Simulation summary

PET-MAD-S 1.6 (machine-learned potential) run on Hf4C2SbAs [P-6m2] finished: bulk modulus = 151 GPa
PBEsol run on Ti2HfSb [Cmcm], (001)-oriented surface, d_slab = 3.9 Å finished: surface energy = 1.9 J/m2
LDA run on Cu4ScP2 [R-3m], (11-20)-oriented surface, d_slab = 5.9 Å (remark: doubtful: it includes the strain energy of another functional's geometry) finished: surface energy = 1.7 J/m2
PBEsol run on MnMg5S6 [C2/m], Se-for-S substitution (site 1 of 2), dopant: Se, 16.7% finished: net spin moment of the cell = 5 μB, largest spin moment on one atom = 4.309 μB